DFT results

RPBE//rev-vdW-DF2 gives the elementary step CH₄* → CH₃* + H* on CH₃-precovered Ru(101̄5) (7.4 CH₃/nm²) (slab area 1.35 × 10⁻¹⁴ cm² per cell) (remark: the reactant is unbound in this method, so this means little) an activation barrier from the adsorbed reactant of 1.54 eV.

rev-vdW-DF2 gives the reaction Rh(CH2CHCHCH2)(Cp)* → Rh(Cp)* + CH2CHCHCH2* on Rh(211) precovered with 11.2 H per nm² (slab area 1.78 × 10⁻¹⁴ cm² per cell) (remark: this method missed its lab check on clean surfaces' barriers) an activation barrier from the adsorbed reactant of 0.10 eV and an energy of the transition state relative to the gas-phase reactant of -2.74 eV.